Calculated properties

Calculations on a film of Be on 3C-SiC(110) with r²SCAN yield an interfacial energy σ of 2.60 J m-2.